First-principles data

Crystal & System & Theory & Remark & Result \\
\hline
atomic H on RhSi(011) (MnP prototype, axes b < a < c, Si-terminated) precovered with 8.8 Cl per square nanometre & 1.58 nm² cell & rev-vdW-DF2 & this method missed its lab check on clean surfaces & formation energy referenced to gas-phase H$_{2}$ -0.35 eV; ΔΔE_ads vs. clean surface (positive = weaker binding) -0.06 eV \\
CF(ads) on N-precovered Ru(0001) with an N areal density of 5.9 × 10^14 cm⁻² & 1.02 nm² cell & r²SCAN+rVV10//rev-vdW-DF2 & the same calculation in rev-vdW-DF2 missed its lab check on clean surfaces & formation energy E$_{f}$ with respect to gaseous CH$_{4}$, HF and H$_{2}$ 1.70 eV; ΔΔE_ads vs. clean surface (positive = weaker binding) 0.58 eV \\
cyclo[C(CC)CHCHCHCH] on O-precovered Mo(110) (10.7 O per nm²) & 1.12 nm² cell & RPBE//rev-vdW-DF2 & the same calculation in rev-vdW-DF2 missed its lab check on clean surfaces; the layer rearranges into a higher form than its reference, and a lower one may exist; the layer has a lower arrangement that the search missed & E$_{f}$ (vs. CH$_{4}$(g), H$_{2}$(g)) 11.16 eV; ΔΔE_ads vs. clean surface (positive = weaker binding) 2.99 eV \\
single N atom on the Rh(111) surface bearing 1.9 CH3C5H4 per nm² & 1.57 nm² cell & optB88-vdW//rev-vdW-DF2 & the same calculation in rev-vdW-DF2 missed its lab check on clean surfaces & E$_{f}$ (vs. NH$_{3}$(g), H$_{2}$(g)) 0.35 eV \\
fluorine substituting for oxygen in amorphous indium gallium zinc oxide (In:Ga:Zn = 1:1:2) & at an O site originally bonded to Zn at 1.97 Å, In at 2.12 Å, In at 2.17 Å, In at 2.30 Å, Fermi level at the conduction band minimum, against ½F2 and ½O2 & DD-PBE0 & a learned potential made the glass; not checked against measurements; one site in one model & energy required to form the defect in charge state +1 -0.12 eV \\
O_i near the a-Al$_{2}$O$_{3}$/a-InGa$_{3}$Zn$_{2}$O$_{8}$ interface & 6.9 Å into the amorphous InGa3Zn2O8 from interface 2, bonded to 2 O at charge +2, bonded to 1 Ga + 2 In at charge -2, Fermi level at the VBM of amorphous InGa3Zn2O8, against O2 molecules & HISS & one site in one model; not checked against measurements & formation energy of the +2 charge state -2.49 eV; formation energy of the +1 charge state -0.87 eV; formation energy of the 0 charge state 1.07 eV \\
an O vacancy in amorphous In-Si-Zn oxide (In:Si:Zn = 3:1:2) & mean over 6 sites with 3 In + 1 Zn around the O site, Fermi level at the conduction band minimum, against ½O2 & HSE06 & a learned potential made the glass; not checked against measurements & energy required to form the defect in charge state +2 2.75 eV \\
CH$_{3}$C(CH$_{2}$)C(CH$_{3}$)CH$_{3}$ on Al/Ru-terminated RuAl(110) & - & RPBE//rev-vdW-DF2 & the same calculation in rev-vdW-DF2 missed its lab check & E$_{f}$ (vs. CH$_{4}$(g), H$_{2}$(g)) 5.64 eV \\
interstitial O near SiO$_{2}$ on the (0001) and (000-1) faces of 4H-SiC & 0.3 Å into the 4H-SiC from interface 1, the Si face, (0001), of 4H-SiC against SiO2, bonded to 1 C + 1 Si at charge 0, bonded to 2 Si at charge -2, Fermi level at the VBM of 4H-SiC, against O2 molecules & r²SCAN & one site in one model; not checked against measurements & formation energy of the 0 charge state -0.77 eV \\
Ga on Si's site near the interface of SiO2 on the polar faces of Al0.25Ga0.75N & 5.8 Å into the amorphous SiO2 from interface 2, the N face, (000-1), of Al0.25Ga0.75N against SiO2, at a site bonded to 4 O, Fermi level at the VBM of Al0.25Ga0.75N, against α-Ga and Si & HISS & one site in one model; a hybrid's energy for a metal is a doubtful reference; not checked against measurements & formation energy of the 0 charge state 5.79 eV; formation energy of the -1 charge state 6.91 eV \\
MeCp adsorbed on Al-terminated D023-ZrAl3(110) & - & RPBE//rev-vdW-DF2 & the same calculation in rev-vdW-DF2 missed its lab check & E$_{f}$ (vs. CH$_{4}$(g), H$_{2}$(g)) 6.81 eV \\
Cu(CH3N(CH3)CH2C(CH3)O) adsorbed on Al/Cu-terminated η2-CuAl(001) (axes b < c < a) & - & optB88-vdW//rev-vdW-DF2 & the same calculation in rev-vdW-DF2 missed its lab check & formation energy (reference states: Cu(s), CH$_{4}$(g), H$_{2}$O(g), NH$_{3}$(g), H$_{2}$(g)) 3.03 eV \\
Al(CH$_{3}$)$_{2}$ on Al/Sc-terminated Al$_{3}$Sc(111) with 8.6 preadsorbed Cl atoms/nm² & 1.16 nm² cell & rev-vdW-DF2 & this method missed its lab check on clean surfaces; the layer rearranges into a higher form than its reference, and a lower one may exist & formation energy relative to Al(s), CH$_{4}$(g) and H$_{2}$(g) 0.48 eV \\
CH$_{3}$CHOH on CH$_{2}$CHCH$_{2}$-precovered Ir(111) (2.9 CH$_{2}$CHCH$_{2}$/nm²) & 1.03 nm² cell & rev-vdW-DF2 & this method missed its lab check on clean surfaces & formation energy E$_{f}$ with respect to gaseous CH$_{4}$, H$_{2}$O and H$_{2}$ 1.38 eV; ΔΔE_ads vs. clean surface (positive = weaker binding) 0.24 eV \\
Al(CH$_{3}$CH(CH$_{2}$)CH$_{3}$)Cl bound to the Al termination of Ni$_{2}$Al$_{3}$(10$\bar{1}$1) & - & rev-vdW-DF2 & this method missed its lab check & formation energy w.r.t. Al(s) + CH$_{4}$(g) + HCl(g) + H$_{2}$(g) 0.11 eV \\
atomic Co adsorbed on Co/Si-terminated CoSi(100) precovered with 15.4 Si per nm² & 1.56 nm² cell & optB88-vdW//rev-vdW-DF2 & the same calculation in rev-vdW-DF2 missed its lab check on clean surfaces; the surface itself rearranges; the layer is metastable & E$_{f}$ vs. bulk Co -0.85 eV \\